DFT results

formula & symmetry & functional & result & measured \\
\hline
wurtzite-stannite Cu2CdSiS4 & - & r2SCAN, of the electrons alone, at long wavelengths & n_max − n_min 0.069; n 2.600 & - \\
cubic Rb2ZrBr6 (rubidium zirconium bromide) & Fm-3m & r2SCAN, of the electrons alone, at long wavelengths & n_max − n_min 0.000; n 1.848 & - \\
BaSb2Se4 & P21/c & r2SCAN, of the electrons alone, at long wavelengths & n_max − n_min 0.536; n 3.109 & - \\
RbSbTe2 & R-3m & r2SCAN, of the electrons alone & n_max − n_min 1.362; n 3.391 & - \\
trigonal TlSc(SO4)2 & P-3m1 & r2SCAN, of the electrons alone, at long wavelengths & n_max − n_min 0.019; n 1.684 & - \\
tetragonal KF3 (potassium fluoride) & I4/mcm & r2SCAN, of the electrons alone & n_max − n_min 0.360; n 1.579 & - \\
tetragonal Rb2HfI4Br2 & I4/mmm & r2SCAN, of the electrons alone, at long wavelengths & n_max − n_min 0.082 & - \\
cubic double perovskite Rb2NaBiF6 & - & HSE06, of the electrons alone, at long wavelengths & n_max − n_min 0.000; n 1.470 & - \\
orthorhombic CsNbB2O6 & Pmn2_1 & r2SCAN, of the electrons alone, at long wavelengths & n_max − n_min 0.055; n 1.814 & - \\
tetragonal LiMgBN2 & I-4m2 & HSE06, of the electrons alone, at long wavelengths & n_max − n_min 0.232; n 1.712 & - \\
orthorhombic Tl2BeCl4 (thallium beryllium chloride) & Pnma & r2SCAN, of the electrons alone, at long wavelengths & n_max − n_min 0.032; n 1.927 & - \\
orthorhombic CsBi3Se5 (cesium bismuth selenide) & Pnma & r2SCAN, of the electrons alone, at long wavelengths & n_max − n_min 0.581; n 3.265 & - \\
MgMoTeO6 & P21212 & r2SCAN, of the electrons alone, at long wavelengths & n_max − n_min 0.312; n 2.056 & - \\
cubic thallium monoiodide & - & r2SCAN, of the electrons alone, at long wavelengths & n_max − n_min 0.000; n 2.542 & refractive index 2.78 (cubic, at 589 nm) \\
BaYCuSe3 & Cmcm & r2SCAN, of the electrons alone, at long wavelengths & n_max − n_min 0.163; n 2.600 & - \\
tetragonal Cs2CaF4 (cesium calcium fluoride) & I4/mmm & r2SCAN, of the electrons alone, at long wavelengths & n_max − n_min 0.006; n 1.504 & - \\